Simulation summary

crystal; symmetry; functional; D_calc [g/cm³]; energy relative to competing phases [meV atom⁻¹]; cohesive energy [eV atom⁻¹]
HfVCoAl; #216; PBE; 8.68; 147; 5.33